First-principles data

Calculations on substitutional Li on the Zn site in BeZnSi2As4 (I-4) with DD-RSH-CAM yield a transition level above valence band (0/-1) of 0.05 eV and a transition level below conduction band (0/-1) of 1.71 eV.
Calculations on the (001) surface of Sm3Os (Pnma) (ending in Os over Sm) with DFT (r2SCAN) yield a work function of 3.1 eV.
Calculations on Be on In's site next to C on P's site in zinc-blende InP (F-43m) with hybrid DFT (HSE06) (remark: Be_In–C_P(+3) has rearranged away from the named sites) yield a binding energy (positive if they attract) (Fermi level at the valence band's top) of 0.84 eV.
Calculations on In on Cd's site in Cu2CdSiTe2S2 (Fmm2) with r²SCAN with HSE06 band edges yield a unpaired electrons (charge +1) of 0.00, a unpaired electrons (charge 0) of 1 and a unpaired electrons (charge -1) of 0.00.
Calculations on Ga on Sn's site next to Y on Sn's site in alpha-SnO (P4/nmm) with DFT (r2SCAN) yield a binding energy (positive if they attract) (Ga_Sn(-1) + Y_Sn(+1) → Ga_Sn–Y_Sn(0)) of 0.40 eV.
With DFT (r2SCAN), we obtain for rhodium dissolved at low concentration in titanium boride (Ti3B4) (Immm) (remark: it replaces Ti) a heat of solution at saturation of 1.74 eV and a change of volume of -3.3 Å³ per solute atom.
Calculations on substitutional Ga on the Ge site in GeSiS3 (P2_1/c) with r²SCAN+rVV10 with HSE06 band edges yield a unpaired electrons (charge +1) of 0.00, a unpaired electrons (charge 0) of 1 and a unpaired electrons (charge -1) of 0.00.
Calculations on Al vacancy in Ca2Al2Sn2O9 (Pbcn) (in the growth that favours it most) with r²SCAN with HSE06 band edges (remark: further charges may be stable) yield a formation energy with Fermi level in mid gap of 5.60 eV.